Computed values

Ca₃Al₂Se₆ [R3, rhombohedral]; r2SCAN+rVV10 (remark: doubtful); hole mass (harmonic mean over directions) 2.578 m_e
Zr₂CO [Pmma, orthorhombic]; rSCAN; density of states within about 0.2 eV of the Fermi level 0.257 states/eV per atom